Simulation summary

Formula & Space group & Theory & Result \\
\hline
Be3SiB2 & P31 & hybrid DFT (HSE06) & theoretical minimum direct band gap 0.79 eV \\
calcite-type AlBO$_3$ & - & hybrid DFT (HSE06) & theoretical minimum direct band gap 8.09 eV; ρ$_{calc}$ 3.61 g/cm³; decomposition energy (negative if stable) 26 meV per atom \\